First-principles data

Si-O bond cleavage in Si(GeH₃)₃-OH by OH⁻(aq), with Si(GeH₃)₃-OH as a model cluster for SiGe, 3 further explicit waters, etchant at 1 mol/L, associative path by ωB97M-V/SMD//B3LYP-D4 (remark: this method missed its lab check) → ΔE‡_elec(gas) contribution to ΔG‡ (25 °C) 22.9 kJ mol⁻¹, ΔΔG‡_solv (continuum model, 25 °C) 23.4 kJ mol⁻¹, ΔZPE‡ at 25 °C -1.2 kJ mol⁻¹, thermal enthalpy term in the activation free energy at 25 °C -4.7 kJ mol⁻¹, -TΔS term in the Gibbs free energy barrier at 25 °C 13.6 kJ mol⁻¹
reaction SiH(SiH₃)₂-SiH₃ + HF (Si-Si cleavage, aqueous, Si cluster model), 6 further explicit waters, etchant at 1 mol/L, direct path with no adduct by ωB97M-V/SMD//B3LYP-D4 (remark: this method missed its lab check) → ΔE‡_elec(gas) contribution to ΔG‡ (25 °C) 91.6 kJ mol⁻¹, ΔΔG‡_solv (continuum model, 25 °C) -25.0 kJ mol⁻¹, ΔZPE‡ at 25 °C -1.4 kJ mol⁻¹, thermal enthalpy term in the activation free energy at 25 °C 2.6 kJ mol⁻¹, -TΔS term in the Gibbs free energy barrier at 25 °C 49.1 kJ mol⁻¹